Computed values

## W2SSeTe2 (P3m1, No. 156), neutral V_Se defect, 24-atom supercell
r2SCAN+rVV10 results
average outward breathing displacement of the defect's nearest neighbours: -0.109 Å
maximum change in position of a host atom: 0.132 Å

## Hf8C3N5 (P-1, No. 2), neutral V_Hf defect (site 2 of 4), 32-atom supercell
r2SCAN meta-GGA results
average outward breathing displacement of the defect's nearest neighbours: 0.125 Å
maximum change in position of a host atom: 0.157 Å